{"compound": "C₈H₁₅AlN₄O₈P₂", "space_group": "P1̄, #2", "method": "HSE06 hybrid DFT", "calculated Eg (direct) [eV]": 5.77, "calculated band gap with SOC [eV]": 5.78}
{"compound": "Mo₂Br₈Cl", "space_group": "C2/m, #12", "method": "HSE06 hybrid DFT", "calculated Eg (direct) [eV]": 0.39}